Formula, Symmetry, System, Functional, Mass of O2 liberated in step 1 per unit mass of starting material [%]
Cs2K3TlO4, "P21/m, monoclinic", -, r²SCAN, 1.2
Na2TlLuO4, "P2/m, monoclinic", -, r²SCAN, 3.3
Ba2RhO4, "I4/mmm, tetragonal", -, r²SCAN, 1.3
Cs2Pb2O5, C2/m, -, r²SCAN, 1.4
lithium nickelate, "C2/m, monoclinic", "species: O2, start: crystal", r²SCAN, 4.1